V₃In [#223]
functional: vdW-DF3-opt1
formation energy from the elements: 0.15 eV per atom

V₃Ta₂NbC₆ [#164]
functional: PET-OMAD-S (machine-learned potential)
formation energy from the elements: -0.56 eV per atom

KBiTe2 [R-3m]
functional: DFT (LDA)
formation energy from the elements: -0.65 eV per atom

W₂CuAl [#47]
functional: DFT-HSE06
remark: doubtful: it includes the strain energy of another functional's geometry
formation energy from the elements: 0.23 eV per atom

Mg₄SnSe₅ [#71]
functional: optB88-vdW
formation energy from the elements: -1.20 eV per atom

WAg2Cu [I4/mmm]
functional: DFT-PBEsol
formation energy from the elements: 0.76 eV per atom

YZr₃ [#187]
functional: DFT (LDA)
formation energy from the elements: 0.05 eV per atom

NaLi₅H₄At₂ [#21]
functional: r2SCAN+D3(BJ)-ATM
formation energy from the elements: -0.68 eV per atom

magnesium orthosilicate [#227]
functional: DFT (LDA)
formation energy from the elements: -3.25 eV per atom
experiment: formation enthalpy = -512 kcal/mol (spinel, 298 K)

KIrTe₂ [#164]
functional: r2SCAN+D3(BJ)-ATM
formation energy from the elements: -0.66 eV per atom

Sn₂SSeTe₂ [#160]
functional: DFT (LDA)
remark: doubtful: it includes the strain energy of another functional's geometry
formation energy from the elements: -0.10 eV per atom

CsLiTe [#187]
functional: DFT-PBEsol
formation energy from the elements: -1.02 eV per atom

Hf₂Ir [#140]
functional: DFT (LDA)
remark: doubtful: it includes the strain energy of another functional's geometry
formation energy from the elements: -0.65 eV per atom

BiSb₃Te₆ [#8]
functional: DFT (LDA)
remark: doubtful: it includes the strain energy of another functional's geometry
formation energy from the elements: -0.07 eV per atom

MgScCuAg₃ [#160]
functional: DFT-r2SCAN
formation energy from the elements: -0.11 eV per atom

MgZnS₂ [#115]
functional: PET-MAD-S 1.6 (machine-learned potential)
formation energy from the elements: -1.34 eV per atom

ZrSn₂SSe₅ [#156]
functional: r2SCAN+rVV10
formation energy from the elements: -0.87 eV per atom

RuIrGeSi [#65]
functional: r2SCAN+SOC
remark: doubtful: it includes the strain energy of another functional's geometry
formation energy from the elements: -0.27 eV per atom

Ag2Ga2SeTe3 [C2]
functional: DFT-r2SCAN
formation energy from the elements: -0.38 eV per atom

MgPtP [#187]
functional: optB88-vdW
formation energy from the elements: -0.64 eV per atom

FrLuTe₂ [#194]
functional: r2SCAN+D3(BJ)
formation energy from the elements: -1.54 eV per atom

In₃GaTe₆ [#146]
functional: DFT (LDA)
remark: doubtful: it includes the strain energy of another functional's geometry
formation energy from the elements: -0.16 eV per atom

Ga4Al2P3As3 [P-4m2]
functional: DFT-PBEsol
formation energy from the elements: -0.40 eV per atom

InAl3P3Sb [P3m1]
functional: DFT (LDA)
formation energy from the elements: -0.36 eV per atom

Nb₂MoAl₉ [#69]
functional: DFT-r2SCAN
formation energy from the elements: -0.43 eV per atom

Sr₂AuCoSi₂ [#115]
functional: AM05
remark: not the ground state; doubtful: it includes the strain energy of another functional's geometry
formation energy from the elements: -0.37 eV per atom

MoCu₂Al [#123]
functional: DFT-HSE06
formation energy from the elements: -0.01 eV per atom

CTiV [#156], (3,3) superlattice
functional: DFT-r2SCAN
formation energy from the elements: -0.63 eV per atom

Pb₄HgSTe₄ [#160]
functional: DFT-PBEsol
formation energy from the elements: -0.15 eV per atom

Sr2MgSb2 [Cmc21]
functional: r2SCAN+SOC
formation energy from the elements: -1.13 eV per atom

Pt₃Au₆ZnHg₂ [#35]
functional: PET-OMat-S (machine-learned potential)
formation energy from the elements: -0.03 eV per atom

Ti₅Pt₃ [#229]
functional: DFT (LDA)
formation energy from the elements: -0.75 eV per atom